Computed values

| crystal | symmetry | system | theory | result |
|---|---|---|---|---|
| Rh2MnIn | P4/mmm | 120° spiral magnetic order | GGA-PBEsol | mean distance to the nearest neighbour 2.649 Å |
| Hf2ZrPd4Ge2Si2 | Immm | on the lattice of Hf2ZrNi4Ge2Si2 | r²SCAN | mean distance to the nearest neighbour 2.463 Å; mean distance from the Pd site to its 10 nearest neighbours 2.602 Å |
| Ti4MoWSe2Te10 | Cm | -3% uniaxial strain along [010], other dimensions held | r2SCAN+rVV10 | mean distance to the nearest neighbour 2.642 Å; shortest distance from Te to its first shell of neighbours 2.718 Å; longest distance from Te to its first shell of neighbours 2.784 Å |
| MgCd3Se3Te | Pmm2 | keeping the MgPb3Se3Te lattice | r²SCAN | mean distance to the nearest neighbour 2.749 Å; mean distance from the Cd site to its 6 nearest neighbours 3.094 Å |
| CrIr5As | P4/mmm | keeping the CrPt5As lattice | GGA-PBEsol | mean distance to the nearest neighbour 2.625 Å; mean distance from the Ir site to its first shell of neighbours 2.694 Å |
| SnSi3O8 | C2 | under biaxial strain of +4.5% in the (001) plane, other dimensions fixed | GGA-PBEsol | mean distance to the nearest neighbour 1.651 Å; shortest distance from O to its first shell of neighbours 1.620 Å; longest distance from O to its first shell of neighbours 1.635 Å |
| CdSnSSe | Pmm2 | on the lattice of PbSnSSe | r2SCAN+rVV10 | mean distance to the nearest neighbour 2.632 Å; mean distance from the Cd site to its 5 nearest neighbours 2.901 Å |
| SrPbZn2Cl8 | I-4 | keeping the SrCaZn2Cl8 lattice | r²SCAN | mean distance to the nearest neighbour 2.382 Å; mean distance from the Pb site to its 8 nearest neighbours 2.980 Å |